Simulation summary

| formula | symmetry | system | measured | functional | remark | result |
|---|---|---|---|---|---|---|
| SnMoSe4 | P-6m2, #187 | - | - | r2SCAN meta-GGA | - | average DOS within approximately ±0.2 eV of the Fermi level 0.265 states/eV per atom |
| Ge2Bi2Te5 | R3m, #160 | (0001) in-plane biaxial strain of -1% | unstrained Ge2Bi2Te5 (trigonal, P-3m1): density = 7.28 g/cm³ (87 K, calculated from lattice parameters) | rev-vdW-DF2 | - | lattice parameter a 4.245 angstrom; lattice constant c 54.42 angstrom; ρ 7.047 g/cm^3; average nearest-neighbour interatomic distance 2.979 angstrom; shortest Te–neighbor distance in the first coordination shell 2.834 angstrom; longest Te bond length in the first coordination shell 3.283 angstrom |
| Cu2InAlSe4 | P-3m1, #164 | - | - | GLLB-SC | - | harmonic average of the effective mass of holes over crystal directions 0.624 m₀ |
| Zr3HfO8 | Pmm2, #25 | uniaxially strained by -1.5% along [100] | - | DFT (PBEsol) | - | strain energy Es 1.971 meV atom⁻¹; uniaxial tensile stress (negative in compression) -3.683 GPa |
| HfTiVN3 | P3m1, #156 | at 16 GPa | - | DFT (PBEsol) | - | volume 9.3 A^3/atom |
| Mo2Ag2Cu | I4mm, #107 | +6.75% shear, axes [100] and [001] | - | DFT (PBE) | - | average nearest-neighbour interatomic distance 2.672 angstrom; shortest Cu–neighbor distance in the first coordination shell 2.642 angstrom; longest Cu bond length in the first coordination shell 2.887 angstrom |
| Fe2PBr | P4mm | spins ferromagnetic | - | DFT-LDA | - | magnetic moment 1.10 μB per atom |
| HfMoO5 | Pm, #6 | - | - | DFT (PBE) | - | shortest Mo–neighbor distance in the first coordination shell 1.775 angstrom; longest Mo bond length in the first coordination shell 2.215 angstrom |
| VSn2S4Se2 | P3m1 | - | - | HSEsol | - | magnetic moment 0.11 μB per atom |
| Co3NiGe4 | R3, #146 | (0001) in-plane biaxial strain of +1.6% | - | DFT (PBEsol) | - | lattice parameter a 6.582 angstrom; lattice constant c 7.870 angstrom; ρ 8.876 g/cm^3; average nearest-neighbour interatomic distance 2.376 angstrom; shortest Co–neighbor distance in the first coordination shell 2.377 angstrom; longest Co bond length in the first coordination shell 2.906 angstrom |
| YScAlN3 | P3m1, #156 | - | - | PET-MAD-S 1.6 (machine-learned potential) | - | lowest optical-branch frequency at the BZ center (negative for an imaginary mode) 151.2 cm-1 |
| LaAs3O8 | Cm, #8 | at 3 GPa | - | HSE06@PBE | - | calculated direct band gap 2.801 eV |
| fcc chromium(II) hydride | - | - | - | DFT (PBEsol) | not the ground state | lowest optical-branch frequency at the BZ center (negative for an imaginary mode) 1179 cm-1 |
| Ge3Sn | Fm-3m, #225 | - | - | WC | - | calculated band gap Eg 0.00 eV |
| Ru2NiSi6 | Immm, #71 | - | - | MACE-MPA-0 (machine-learned potential) | - | lowest optical-branch frequency at the BZ center (negative for an imaginary mode) 84.85 cm-1 |
| CoPtAl2 | Fm-3m, #225 | constrained to the CoNiAl2 lattice | - | DFT (PBE) | - | average nearest-neighbour interatomic distance 2.493 angstrom; ⟨dNN⟩ (Pt site, 8-fold coordination) 2.493 angstrom |